Calculated properties

Crystal & Space group & System & Theory & Remark & Result \\
\hline
a-InGaZnO$_4$ with 6.9 OH/nm² & - & reaction O-AlEt2* + H2O → O-AlEt(OH)* + C2H6 (co-reactant's ligand exchange; following O-H* + AlEt3 → O-AlEt2* + C2H6; the grafted Al is bonded to one O and one OH of the surface), 1.16 nm² supercell & transition-state theory on r2SCAN+rVV10 & this method missed its lab check on barriers; one patch of a glass that a learned potential made; the reference surface relaxed to a lower form & log10 of the reaction rate per free site in s⁻¹ from the gas at 1 Torr and 100 °C 3.1; log10 of the reaction rate per free site in s⁻¹ from the gas at 1 Torr and 200 °C 2.6; log10 of the reaction rate per free site in s⁻¹ from the gas at 1 Torr and 300 °C 2.4; log10 of the reaction rate per free site in s⁻¹ from the gas at 1 Torr and 400 °C 2.2; log10 of the rate coefficient in s⁻¹ for crossing the barrier out of the adsorbed state at 100 °C 4.1; log10 of the rate coefficient in s⁻¹ for crossing the barrier out of the adsorbed state at 200 °C 5.8 \\
Ti$_2$N & No. 136 & substitutional Ag on the N site, element-rich limits at μ$_i$ = μ$_i$(pure element) or where a vacancy formation energy reaches zero, other compounds neglected & DFT-r2SCAN & not checked against measurements & heat of solution of bulk silver at the Ti-rich limit 4.90 eV; heat of solution of bulk silver at the N-rich limit 9.30 eV \\
tetragonal (P42/nmc) HfO2 with Er on 6.25% of the cation sites and compensating vacancies on 1.56% of the O sites & - & stress-free, one quasi-random Hf30Er2O63 cell & r2SCAN+rVV10 & - & mean Bader charge on Er atoms 2.23 e; mean Bader charge on Hf atoms 2.74 e; mean Bader charge on O atoms -1.37 e \\
gaseous tetrakis(dimethylamido)molybdenum (Mo(NMe2)4) & - & Mo atom (bonded to 4 N), free molecule & r2SCAN on r2SCAN+rVV10 geometries & - & ground-state Bader charge of Mo 1.82 e; Bader atomic charge q(Mo) in the core-hole final state, hole charge counted 1.60 e \\
V_O near the Si$_2$N$_2$O/Si(001) interface & - & d = 2.8 Å from interface 2 into a-Si$_2$N$_2$O, local coordination 2 × Si & TASK & one site in one model; shallow levels aren't counted & charge state stable for all Fermi levels in the Si band gap 0.00 e \\
amorphous 2:1:2 indium-gallium-zinc oxide & - & In atom (with a share of the trapped electrons; neighbours O at 2.09, 2.15, 2.26 and 2.35 Å; nearest metal In at 2.81 Å; 2.55 Å from the defect) at interstitial H (charge -1; as a hydroxyl; nearest metals Zn at 2.3 Å, Zn at 2.4 Å, In at 2.5 Å, In at 2.7 Å and In at 3.3 Å) & HSE06 on r2SCAN geometries & such values missed their lab check, which had only other elements; a learned potential made the glass; metals trap two of the electrons, and in HSE06 such forms are almost never as stable as charge +1; includes a lasting rearrangement of the glass; the sign means little, as η is near 1 & ¹¹⁵In NMR quadrupolar coupling parameter C_Q 229 MHz; quadrupole asymmetry parameter η 0.88 \\
L12 Ru$_3$Nb & - & r2SCAN-relaxed structure & LAK + Boltzmann transport with a constant relaxation time & the same calculation in r2SCAN missed its lab check on Hall coefficients for a constant mean free path & low-field ordinary Hall constant at 295 K (positive if hole-like) 1.41 ×10⁻¹⁰ m³/C \\
clean (100) surface of TiN & - & reaction [C5H7O2]* + Mo(MeCp)(CO)2(NO) → [C5H7O2]Mo(MeCp)(CO)(NO)* + CO (Mo(MeCp)(CO)2(NO) = dicarbonyl(methylcyclopentadienyl)(nitrosyl)molybdenum) at a full inhibitor layer of acetylacetone (enol) (bound by Hacac → C5H7O2* + ½ H2; 3.4 per nm²), surface cell area 1.78 nm² & r2SCAN+rVV10 & not checked against measurements; from a constrained structure, not a true saddle; its electronic state is in doubt & activation energy E$_a$ referenced to the adsorbed state 3.79 eV \\
HfSiO$_4$ & No. 141 & Hf-site vacancy, charge +2, spin 1, about C2 symmetry, nucleus: Hf with 8 O at 2.04 to 2.39 Å, 2.34 Å from the atom with the most spin, mean of 2 alike & r2SCAN on HSE06 geometries & the state is in doubt & atomic spin population (Voronoi partitioning) -0.010 electrons \\
amorphous SiO_x network with stoichiometry x = 1.5 (represented by Si$_{44}$O$_{66}$) & - & reaction Si-Si + HF → Si-F + H-Si of one molecule with one Si-Si bond, at one 2.34 Å bond picked as typical, with the attacked Si bonded to 2 O and 2 Si, and the leaving Si to 4 Si at angles of 96°, 97° and 104° to the bond & rev-vdW-DF2 on r2SCAN+rVV10 geometries & not checked against measurements; the glass is a bond-switching model & energy of the pre-reaction complex relative to the gas-phase molecule and the bare glass 0.00 eV \\
Cu & No. 225 & Hf solute atom at an Cu lattice site, coherent TB on (111), & PBEsol on r2SCAN geometries & not checked against measurements & segregation energy at the site closest to the fault plane (negative = bound) 0.005 eV; E$_{seg}$ at the most stable site near the fault, negative for binding -0.024 eV \\
CH$_2$CHCH$_2$* → CH$_2$CH* + CH$_2$* on Ni-terminated δ-Ni$_2$Si(100) (lattice parameters b < a < c) & - & - & r2SCAN+rVV10//rev-vdW-DF2 & the same calculation in rev-vdW-DF2 missed its lab check & energy barrier for the surface reaction from the adsorbed initial state 1.18 eV \\